DFT results

HfGa2MgO6 [R3, No. 146], uniaxial strain ∥ [11-20]: +1.2%
functional: DFT (PBEsol)
static dielectric constant: 16.2

FrBrCl [C2/m, No. 12], P = 1 GPa
functional: DFT (PBEsol)
static dielectric constant: 8.2